First-principles data

Compound, Symmetry, System, Functional, Result
NbMoCN, P-6m2, -, LAK, mean density of states in a window of roughly ±0.2 eV centred on EF 0.340 states/eV per atom
ditungsten nitride (W₂N), Pmmn, -, r2SCAN+SOC, mean density of states in a window of roughly ±0.2 eV centred on EF 0.322 states/eV per atom
Sr₂Pd₂Ag, Immm, -, r2SCAN, mean density of states in a window of roughly ±0.2 eV centred on EF 0.307 states/eV per atom
PtIn2, Fm-3m, -1.2% biaxial strain in the (111) plane, LDA, mean density of states in a window of roughly ±0.2 eV centred on EF 0.366 states/eV per atom; average Fermi velocity 11.66 10⁵ m/s; total energy per atom referenced to zero strain 2.612 meV/atom; average in-plane stress (σxx + σyy)/2 (tensile > 0) -1.704 GPa
ZrMoSe₃Te, P3m1, -, r2SCAN+rVV10, mean density of states in a window of roughly ±0.2 eV centred on EF 0.332 states/eV per atom
CuSn, P6/mmm, -, r2SCAN, mean density of states in a window of roughly ±0.2 eV centred on EF 0.388 states/eV per atom
Ti₄ZrN₄, I4/m, -, r2SCAN, mean density of states in a window of roughly ±0.2 eV centred on EF 0.476 states/eV per atom; Hill-averaged shear modulus GH 140.0 GPa; polycrystalline Young's modulus (Hill) 352.1 GPa; elastic modulus C11 446.5 GPa; elastic modulus C12 123.8 GPa; elastic modulus C13 146.8 GPa
Nb3Sc2Zn, P4/mmm, on the lattice of Zr3Sc2Zn, LDA (VWN), mean density of states in a window of roughly ±0.2 eV centred on EF 1.220 states/eV per atom
TiRu₂IrAl₂, Cmmm, -, r2SCAN, mean density of states in a window of roughly ±0.2 eV centred on EF 0.344 states/eV per atom
La₂NiZnSi₂, Pmm2, with the lattice vectors of Y₂NiZnSi₂, BLYP, mean density of states in a window of roughly ±0.2 eV centred on EF 0.650 states/eV per atom
Zr₂Co₂Ag, Immm, -, r2SCAN, mean density of states in a window of roughly ±0.2 eV centred on EF 0.560 states/eV per atom; spin polarization ratio near the Fermi energy -1.41 %; maximum local spin moment 0.943 Bohr magnetons
Hf₃NbC₂N₂, P4/mmm, -, PBEsol, mean density of states in a window of roughly ±0.2 eV centred on EF 0.300 states/eV per atom; Hill-averaged shear modulus GH 190.7 GPa; polycrystalline Young's modulus (Hill) 466.6 GPa; elastic modulus C11 533.5 GPa; elastic modulus C12 217.9 GPa; elastic modulus C13 106.5 GPa